Simulation summary

We ran M06-SX on Ag₂HgSiOTe₂Se in Cm, #8 (remark: doubtful: it includes the strain energy of another functional's geometry) and found that its energy relative to the composition-weighted average of Ag₂HgSiOTe₃ and Ag₂HgSiOSe₃ in their Cm forms is 0.186 meV atom⁻¹.